Calculated properties

Ir2La6C (space group P21/c) was studied in DFT (r2SCAN), where its computed band gap equals 0.00 eV. Within DFT (r2SCAN), Ru4Hf3Sb (space group R-3m) is found to have an interband ε2 (0.5 eV) of 17, an interband ε2 (0.75 eV) of 8.4, an interband ε2 (1 eV) of 6.3, an interband ε2 (1.25 eV) of 9.5, an interband ε2 (1.5 eV) of 20 and an interband ε2 (2 eV) of 25.